DFT results

F6FrZn2 (P-31m, no. 162) / r2SCAN / unscreened Drude plasma energy 0.34 eV / lowest principal unscreened plasma frequency 0.18 eV / lowest plasmon energy 0.75 eV / width Δ(ħω) of the transparency band above the plasmon 0.22 eV / solar absorptivity of the opaque material 85 % / T_vis of a 10 nm film 84 %
In5MgSn4 (P4/mmm, no. 123) / r2SCAN / unscreened Drude plasma energy 8.39 eV / lowest principal unscreened plasma frequency 8.21 eV / lowest plasmon energy 12.08 eV / localized surface plasmon resonance quality factor −ε1/ε2 at 633 nm 2.0 / solar absorptivity of the opaque material 12 % / T_vis of a 10 nm film 14 %